A free-standing 2.05 nm diameter [110] nanowire of Au (space group Fm-3m) (55 atoms per repeat) was studied in r2SCAN meta-GGA (remark: this method missed its lab check on elements' work functions), where its work function Φ equals 5.08 eV.
Within RPBE on rescaled PBEsol geometries, a freestanding 1.1 nm (110) film of Co (space group Fm3̄m) (9-atomic-layer-thick film) (remark: this method missed its lab check on elements' work functions) is found to have a work function Φ of 4.24 eV.
Within RPBE//r2SCAN+rVV10, the Nb(110) surface carrying 4.3 adsorbed nitrogen atoms per nm², with no termination before adsorption (in-plane supercell area: 0.92 nm2) (remark: r2SCAN+rVV10 missed its lab check on level shifts) is found to have a Φ of 4.06 eV and a change in surface work function compared with the surface before modification of -0.33 eV.
Within r2SCAN meta-GGA, a freestanding NW (wire axis ∥ [111], D = 0.87 nm) of RuSi (space group Pm3̄m) (24 atoms per unit cell, composition Ru₁₂Si₁₂) (remark: this method missed its lab check on elements' work functions) is found to have a work function Φ of 4.59 eV.
A freestanding NW (wire axis ∥ [0001], D = 0.63 nm) of Pd₂Al₃ (space group P3̄m1) (10 atoms per unit cell, composition Al₆Pd₄) was studied in PBEsol on rescaled r2SCAN geometries (remark: this method missed its lab check on elements' work functions; counted from a Fermi level inside its gap), where its work function Φ equals 4.40 eV.
A freestanding 1.11 nm (101̄1) film of Ti (space group P6₃/mmc) (10-atomic-layer slab, Ti-terminated on both sides with an unrelaxed first interlayer spacing of 0.37 Å) was studied in r2SCAN meta-GGA (remark: this method missed its lab check on elements' work functions; magnetic here, unlike the bulk, perhaps spuriously), where its work function Φ equals 4.03 eV.
A freestanding 0.68 nm (111) film of ScAl (space group Pm3̄m) (atomic layers: 7, termination: Al on both faces) was studied in RPBE on rescaled r2SCAN geometries (remark: this method missed its lab check on elements' work functions), where its work function Φ equals 4.53 eV.
an adlayer of chd on Rh(100) (1.82 nm² cell, chd: 1,3-cyclohexadiene) was studied in rev-vdW-DF2, where its Φ(θ = 2.8 nm⁻²) equals 3.54 eV and its mean atoms-in-molecules (Bader) net charge per adsorbate at 2.8 per square nanometre equals -0.28 e.